Relaxed structures from a DFT study of these cases, among others:
- the reaction Ga(NMe2)* + F* + HNMe2(g) → Ga(NMe2)2* + HF(g) at a top Ga atom (originally bonded to 6 F) on GaF3(01-12) at its sixfold site
- the reaction Ga(NMe2)2* + F* → Ga vacancy + GaF(NMe2)2(g) at a top Ga atom (originally bonded to 6 F) on GaF3(01-12) at its sixfold site
- the reaction Ga* + 3 F* → Ga vacancy + GaF3(g) at a top Ga atom (originally bonded to 6 F) on GaF3(01-12) at its sixfold site
- the reaction Ga* + 3 F* + 2 HNMe2(g) → Ga vacancy + GaF(NMe2)2(g) + 2 HF(g) at a top Ga atom (originally bonded to 6 F) on GaF3(01-12) at its sixfold site
- the vacancy left by removing a top Ga atom (originally bonded to 6 F) and 3 F on GaF3(01-12) at its sixfold site
- the etch reaction GaF3(s) + 2 HNMe2(g) → GaF(NMe2)2(g) + 2 HF(g) of bulk GaF3 (R-3c)
- gaseous GaF(NMe2)2
- the reaction Ga(NMe2)* + F* + Ga(NMe2)3(g) → Ga(NMe2)2* + GaF(NMe2)2(g) at a top Ga atom (originally bonded to 6 F) on GaF3(01-12) at its sixfold site

They can include metastable forms and reference structures, such as a clean host or a free molecule. Learned potentials proposed many of the starting structures, and made any amorphous part.

A slab (C4F142Ga48H12N2), relaxed in r2SCAN+rVV10 with the first 56 atoms held:
208
Lattice="14.2072 0 0 0.9766 14.1736 0 0 0 30" pbc="T T F"
F 6.819 0.623 6
F 13.922 0.623 6
F 3.511 4.167 6.001
F 10.614 4.166 6
F 7.306 7.71 6
F 14.411 7.71 6
F 3.999 11.253 6
F 11.103 11.253 6
F 2.131 0.551 7.268
F 9.235 0.551 7.268
F 4.355 1.89 7.332
F 11.459 1.89 7.331
F 5.927 4.095 7.269
F 13.031 4.095 7.268
F 1.047 5.433 7.332
F 8.151 5.433 7.331
F 2.62 7.638 7.269
F 9.723 7.638 7.268
F 4.843 8.977 7.332
F 11.947 8.977 7.331
F 6.415 11.182 7.269
F 13.519 11.181 7.269
F 1.536 12.52 7.332
F 8.639 12.52 7.331
Ga 0.254 0.226 7.605
Ga 7.357 0.226 7.605
Ga 4.05 3.77 7.606
Ga 11.153 3.77 7.605
Ga 0.742 7.313 7.606
Ga 7.846 7.313 7.605
Ga 4.538 10.857 7.606
Ga 11.642 10.857 7.605
Ga 3.792 0.278 8.02
Ga 10.896 0.278 8.02
Ga 0.484 3.821 8.02
Ga 7.588 3.821 8.02
Ga 4.28 7.365 8.02
Ga 11.384 7.365 8.02
Ga 0.973 10.908 8.02
Ga 8.076 10.908 8.02
F 7.137 2.047 8.249
F 14.241 2.047 8.249
F 2.252 3.317 8.225
F 9.355 3.317 8.225
F 3.829 5.591 8.25
F 10.933 5.591 8.249
F 6.048 6.86 8.226
F 13.151 6.86 8.225
F 7.626 9.134 8.249
F 14.729 9.134 8.25
F 2.74 10.403 8.226
F 9.844 10.403 8.225
F 4.318 12.678 8.249
F 11.421 12.678 8.249
F 6.536 13.947 8.225
F 13.639 13.947 8.225
F 11.681 3.437 9.45
F 4.55 3.47 9.496
F 1.276 6.984 9.455
F 8.367 6.984 9.462
F 12.17 10.531 9.461
F 5.044 10.554 9.489
F 1.758 14.073 9.46
F 8.857 14.073 9.463
F 3.426 0.869 9.718
F 10.518 0.883 9.707
F 7.197 4.425 9.704
F 14.318 4.445 9.696
F 3.94 7.905 9.746
F 11.008 7.973 9.706
F 7.713 11.515 9.708
F 14.81 11.524 9.703
F 12.872 0.886 10.848
F 1.008 2.245 10.837
F 9.559 4.423 10.821
F 13.363 7.976 10.838
F 1.502 9.333 10.846
F 10.064 11.516 10.845
F 5.772 0.886 10.863
F 8.119 2.236 10.857
F 2.471 4.452 10.909
F 11.912 5.79 10.85
F 6.251 7.949 10.91
F 8.622 9.321 10.861
F 2.965 11.527 10.896
F 5.304 12.873 10.929
F 12.402 12.875 10.868
F 4.817 5.776 10.951
Ga 0.473 0.471 11.206
Ga 7.573 0.462 11.213
Ga 11.36 4.012 11.189
Ga 0.964 7.557 11.195
Ga 8.063 7.55 11.209
Ga 11.862 11.097 11.211
Ga 4.27 4.012 11.282
Ga 4.765 11.086 11.275
Ga 0.71 4.02 11.446
Ga 4.029 0.478 11.494
Ga 11.131 0.475 11.471
Ga 7.818 4.01 11.456
Ga 11.625 7.56 11.469
Ga 1.212 11.107 11.46
Ga 8.323 11.096 11.471
Ga 4.523 7.538 11.586
F 2.216 0.067 11.841
F 9.324 0.053 11.824
F 10.834 2.303 11.832
F 6.027 3.577 11.846
F 13.106 3.589 11.784
F 7.549 5.835 11.838
F 0.407 5.851 11.81
F 9.817 7.138 11.821
F 11.336 9.386 11.841
F 6.531 10.646 11.809
F 13.608 10.685 11.814
F 0.912 12.936 11.829
F 8.031 12.927 11.843
F 3.721 2.307 11.857
F 2.684 7.155 11.872
F 4.21 9.369 11.853
F 10.984 4.66 12.943
F 0.093 1.102 12.972
F 7.216 1.107 12.986
F 0.573 8.222 12.957
F 7.691 8.193 12.975
F 11.495 11.733 12.983
F 3.961 4.635 13.095
F 4.469 11.677 13.058
F 11.67 0.122 13.225
F 1.235 3.613 13.176
F 8.375 3.649 13.201
F 12.189 7.217 13.223
F 1.729 10.746 13.207
F 8.912 10.763 13.212
F 4.584 0.232 13.258
F 4.954 7.158 13.367
F 13.366 4.59 14.29
F 1.45 5.962 14.338
F 9.59 1.023 14.447
F 12.026 2.418 14.436
F 8.681 5.98 14.418
F 10.101 8.099 14.392
F 5.329 9.434 14.405
F 6.824 11.634 14.37
F 13.861 11.668 14.433
F 2.465 1.045 14.491
F 6.347 4.625 14.541
F 12.443 9.523 14.508
F 2.032 13.065 14.451
F 9.156 13.084 14.507
Ga 11.601 4.214 14.606
Ga 1.107 7.771 14.631
Ga 8.302 7.774 14.633
Ga 0.669 0.683 14.656
Ga 7.783 0.711 14.675
F 4.852 2.541 14.658
F 2.923 7.997 14.736
Ga 12.066 11.329 14.671
Ga 5.041 11.246 14.794
Ga 4.474 4.369 14.85
Ga 0.905 4.185 14.994
Ga 8.147 4.203 15.04
Ga 1.455 11.305 15.049
Ga 4.277 0.712 15.123
Ga 11.397 0.678 15.076
Ga 11.863 7.738 15.081
Ga 8.576 11.319 15.062
F 9.986 3.687 15.257
F 2.714 3.768 15.284
F 3.274 10.844 15.287
F 13.241 0.207 15.365
F 6.147 0.276 15.391
F 0.447 2.356 15.403
F 7.64 2.385 15.44
F 11.426 5.873 15.401
F 13.711 7.311 15.4
F 6.705 7.38 15.447
Ga 4.764 7.757 15.403
F 8.199 9.448 15.399
F 0.934 9.458 15.373
F 10.427 10.897 15.389
F 4.818 13.027 15.374
F 11.914 13.004 15.435
N 4.416 5.848 16.141
H 2.295 6.162 16.342
F 0.444 4.758 16.586
H 5.406 10.788 16.566
F 11.055 1.258 16.682
F 8.154 4.749 16.707
F 11.466 8.264 16.694
F 1.128 11.817 16.688
F 8.153 11.796 16.691
F 3.916 1.194 16.763
H 6.445 5.51 16.786
C 3.154 5.889 16.937
H 6.6 9.499 16.898
N 4.627 8.792 16.983
C 5.452 5.577 17.195
C 5.592 9.781 17.181
H 2.538 8.537 17.261
H 2.95 4.917 17.382
H 3.109 10.162 17.563
H 5.208 4.644 17.71
H 3.285 6.61 17.741
C 3.372 9.105 17.665
H 5.423 6.393 17.919
H 5.588 10.207 18.188
H 3.446 8.877 18.735

A slab (C4F142Ga48H12N2), relaxed in r2SCAN+rVV10 with the first 56 atoms held:
208
Lattice="14.2072 0 0 0.9766 14.1736 0 0 0 30" pbc="T T F"
F 6.819 0.623 6
F 13.922 0.623 6
F 3.511 4.167 6.001
F 10.614 4.166 6
F 7.306 7.71 6
F 14.411 7.71 6
F 3.999 11.253 6
F 11.103 11.253 6
F 2.131 0.551 7.268
F 9.235 0.551 7.268
F 4.355 1.89 7.332
F 11.459 1.89 7.331
F 5.927 4.095 7.269
F 13.031 4.095 7.268
F 1.047 5.433 7.332
F 8.151 5.433 7.331
F 2.62 7.638 7.269
F 9.723 7.638 7.268
F 4.843 8.977 7.332
F 11.947 8.977 7.331
F 6.415 11.182 7.269
F 13.519 11.181 7.269
F 1.536 12.52 7.332
F 8.639 12.52 7.331
Ga 0.254 0.226 7.605
Ga 7.357 0.226 7.605
Ga 4.05 3.77 7.606
Ga 11.153 3.77 7.605
Ga 0.742 7.313 7.606
Ga 7.846 7.313 7.605
Ga 4.538 10.857 7.606
Ga 11.642 10.857 7.605
Ga 3.792 0.278 8.02
Ga 10.896 0.278 8.02
Ga 0.484 3.821 8.02
Ga 7.588 3.821 8.02
Ga 4.28 7.365 8.02
Ga 11.384 7.365 8.02
Ga 0.973 10.908 8.02
Ga 8.076 10.908 8.02
F 7.137 2.047 8.249
F 14.241 2.047 8.249
F 2.252 3.317 8.225
F 9.355 3.317 8.225
F 3.829 5.591 8.25
F 10.933 5.591 8.249
F 6.048 6.86 8.226
F 13.151 6.86 8.225
F 7.626 9.134 8.249
F 14.729 9.134 8.25
F 2.74 10.403 8.226
F 9.844 10.403 8.225
F 4.318 12.678 8.249
F 11.421 12.678 8.249
F 6.536 13.947 8.225
F 13.639 13.947 8.225
F 1.279 6.979 9.448
F 11.683 3.438 9.452
F 4.547 3.462 9.502
F 8.369 6.975 9.456
F 12.168 10.53 9.454
F 5.026 10.579 9.513
F 1.759 14.087 9.465
F 8.853 14.077 9.468
F 3.436 0.846 9.732
F 10.516 0.888 9.706
F 7.201 4.419 9.709
F 14.323 4.444 9.698
F 3.931 7.894 9.737
F 11.006 7.978 9.702
F 7.716 11.516 9.707
F 14.804 11.553 9.688
F 1.014 2.26 10.849
F 9.56 4.418 10.829
F 11.918 5.79 10.842
F 13.366 7.986 10.814
F 1.492 9.349 10.808
F 10.056 11.515 10.833
F 5.765 0.878 10.893
F 12.869 0.905 10.851
F 8.116 2.232 10.872
F 2.478 4.453 10.92
F 4.814 5.757 10.937
F 6.255 7.939 10.912
F 8.636 9.313 10.855
F 2.967 11.554 10.933
F 12.396 12.885 10.863
F 5.303 12.867 10.989
Ga 0.471 0.487 11.212
Ga 7.569 0.456 11.221
Ga 11.366 4.016 11.19
Ga 8.072 7.546 11.197
Ga 0.965 7.573 11.178
Ga 11.851 11.102 11.197
Ga 4.273 3.999 11.293
Ga 4.762 11.077 11.337
Ga 1.201 11.126 11.429
Ga 4.023 0.467 11.527
Ga 11.131 0.482 11.47
Ga 0.715 4.036 11.454
Ga 7.821 4.007 11.464
Ga 11.635 7.563 11.458
Ga 8.321 11.088 11.472
Ga 4.517 7.523 11.557
F 9.324 0.058 11.83
F 10.836 2.311 11.836
F 13.112 3.6 11.795
F 7.559 5.833 11.846
F 14.61 5.867 11.802
F 9.829 7.121 11.801
F 4.157 9.344 11.796
F 11.334 9.387 11.836
F 6.546 10.618 11.8
F 13.593 10.693 11.783
F 8.031 12.92 11.85
F 0.892 12.959 11.815
F 2.206 0.083 11.87
F 3.724 2.297 11.873
F 6.032 3.575 11.858
F 2.676 7.151 11.86
F 10.981 4.67 12.945
F 0.583 8.258 12.933
F 7.205 1.099 12.997
F 0.095 1.151 12.976
F 7.729 8.182 12.966
F 11.462 11.748 12.961
F 3.967 4.594 13.121
F 4.552 11.594 13.136
F 11.672 0.143 13.23
F 1.262 3.661 13.194
F 8.364 3.655 13.223
F 12.254 7.212 13.192
F 1.66 10.75 13.168
F 8.894 10.769 13.224
F 4.556 0.234 13.319
F 4.934 7.055 13.319
F 5.381 9.321 14.041
F 13.37 4.616 14.284
F 1.483 6.036 14.307
F 10.182 8.077 14.279
F 13.829 11.753 14.33
F 9.578 1.019 14.445
F 12.015 2.443 14.446
F 1.976 13.123 14.399
F 8.726 5.96 14.467
F 12.485 9.554 14.469
F 9.134 13.067 14.489
F 2.47 1.025 14.595
Ga 11.6 4.24 14.61
F 6.342 4.649 14.581
Ga 1.142 7.843 14.605
Ga 8.4 7.763 14.597
F 6.808 11.422 14.593
Ga 12.064 11.354 14.637
Ga 0.656 0.742 14.666
Ga 7.774 0.694 14.681
F 2.962 8.128 14.731
F 4.798 2.57 14.854
Ga 4.48 4.425 14.892
Ga 0.912 4.263 14.993
Ga 11.917 7.761 15.04
Ga 5.004 10.975 14.953
Ga 1.373 11.383 14.987
Ga 11.385 0.697 15.08
Ga 8.141 4.183 15.068
F 3.144 10.893 15.141
Ga 8.616 11.302 15.1
Ga 4.264 0.578 15.198
Ga 4.876 7.902 15.232
F 9.989 3.717 15.293
F 6.151 0.241 15.418
F 13.236 0.273 15.394
F 0.467 2.427 15.401
F 7.636 2.366 15.447
F 2.72 3.914 15.383
F 11.454 5.901 15.397
F 13.75 7.344 15.381
F 6.772 7.43 15.395
F 8.379 9.4 15.424
F 0.901 9.509 15.362
F 10.471 10.888 15.385
F 11.912 13.021 15.429
F 4.88 12.841 15.455
N 4.444 6.062 16.108
H 2.307 6.295 16.224
N 4.918 9.536 16.503
F 0.456 4.867 16.576
F 11.459 8.299 16.634
F 1.029 11.868 16.633
F 11.023 1.274 16.684
F 8.07 4.705 16.74
H 6.451 5.716 16.818
F 8.332 11.807 16.752
F 3.91 0.992 16.853
C 3.164 6.189 16.868
H 2.809 9.428 16.88
H 7.022 9.515 16.87
C 5.447 5.804 17.196
C 6.094 9.615 17.41
C 3.731 9.683 17.389
H 2.993 5.3 17.474
H 3.231 7.049 17.535
H 5.184 4.882 17.722
H 3.647 10.711 17.747
H 5.402 6.62 17.921
H 6.097 10.582 17.917
H 6.041 8.832 18.171
H 3.854 9.036 18.262
